* 9R Li: DFT (LDA) D(E) averaged from about 0.4 eV below to about 0.4 eV above E$_F$ 0.468 states/eV per atom
* Mn$_3$AlC (space group Pm-3m), no spin: rSCAN D(E) averaged from about 0.4 eV below to about 0.4 eV above E$_F$ 1.448 states/eV per atom
* Ni$_2$ZnGa (space group Pmm2), +1.5% uniaxial strain along [001]: DFT-PBE D(E) averaged from about 0.4 eV below to about 0.4 eV above E$_F$ 0.521 states/eV per atom, strain energy E$_s$ -0.017 meV/atom, uniaxial tensile stress (negative in compression) 0.135 GPa
* MnFe$_2$Pd$_3$Ni$_6$ (space group Pmm2), +1.6% biaxial strain in the (001) plane: optB88-vdW D(E) averaged from about 0.4 eV below to about 0.4 eV above E$_F$ 0.869 states/eV per atom, spin polarisation of the electronic states near the Fermi level -44.98 %, largest local spin magnetic moment μ$_{spin}$ 3.498 Bohr magnetons
* LaNi2Zn (space group P63/mmc), +2.4% biaxial strain in the (0001) plane: DFT-PBEsol D(E) averaged from about 0.4 eV below to about 0.4 eV above E$_F$ 0.639 states/eV per atom, strain energy E$_s$ 8.691 meV/atom, mean biaxial stress (tension positive) 3.627 GPa
* CoNiSi$_4$ (space group R-3m): DFT (LDA) D(E) averaged from about 0.4 eV below to about 0.4 eV above E$_F$ 0.222 states/eV per atom
* Sn$_4$Si$_4$C$_5$Ge$_3$ (space group P3m1), +1.5% biaxial strain in the (10-10) plane: rev-vdW-DF2 D(E) averaged from about 0.4 eV below to about 0.4 eV above E$_F$ 0.149 states/eV per atom, strain energy E$_s$ 3.557 meV/atom, mean biaxial stress (tension positive) 2.059 GPa
* V$_6$O$_{13}$ (space group C2/m): DFT (LDA) D(E) averaged from about 0.4 eV below to about 0.4 eV above E$_F$ 0.360 states/eV per atom, spin polarisation of the electronic states near the Fermi level 50.71 %, largest local spin magnetic moment μ$_{spin}$ 1.072 Bohr magnetons
* Ge$_2$SbGaTe$_5$ (space group P3m1), P3m1 order with 40% unlike pairs: DFT (LDA) D(E) averaged from about 0.4 eV below to about 0.4 eV above E$_F$ 0.388 states/eV per atom
* Ru$_4$IrCu$_3$Al$_6$ (space group Amm2): vdW-DF D(E) averaged from about 0.4 eV below to about 0.4 eV above E$_F$ 0.483 states/eV per atom
* NbSeTe (space group P-6m2), P-6m2 order with 35% unlike pairs: rVV10 (remark: doubtful) D(E) averaged from about 0.4 eV below to about 0.4 eV above E$_F$ 0.806 states/eV per atom
* Ruddlesden-Popper Sr$_3$Mo$_2$O$_7$ (space group I4/mmm): DFT-r2SCAN D(E) averaged from about 0.4 eV below to about 0.4 eV above E$_F$ 0.356 states/eV per atom